Crystal; System; Functional; Remark; Indium-115 quadrupolar coupling C_Q [MHz]
amorphous In-Ga oxide (In:Ga = 1:2); "In atom (bonded to 5 O; to 6 O without the defect; 2.97 Å from the defect) at interstitial H (charge -1; as H on metal; nearest metals Ga at 1.5 Å, In at 3.0 Å, In at 3.0 Å, Ga at 3.1 Å and Ga at 3.2 Å)"; LAK on r²SCAN geometries; "such values missed their lab check, which had only other elements; a learned potential made the glass; usually not the lowest form at this charge"; -304